Pd5S2 (C2/c) was studied in r2SCAN meta-GGA, where its reflectance at 450 nm equals 41 %, its reflectance at 550 nm equals 43 %, its reflectance at 633 nm equals 50 % and its reflectance at 650 nm equals 52 %.
Within r2SCAN meta-GGA, the calcium nickel copper arsenide Ca$_2$Ni$_3$CuAs$_4$ (No. 115) is found to have a reflectance at 450 nm of 29 %, a reflectance at 550 nm of 37 %, a reflectance at 633 nm of 56 % and a reflectance at 650 nm of 59 %.
Sc3Mg (Immm) was studied in r2SCAN meta-GGA, where its reflectance at 450 nm equals 50 %, its reflectance at 550 nm equals 59 %, its reflectance at 633 nm equals 60 % and its reflectance at 650 nm equals 60 %.
Within r2SCAN meta-GGA, the yttrium molybdenum germanide YMoGe (No. 62) is found to have a reflectance at 450 nm of 48 %, a reflectance at 550 nm of 50 %, a reflectance at 633 nm of 52 % and a reflectance at 650 nm of 52 %.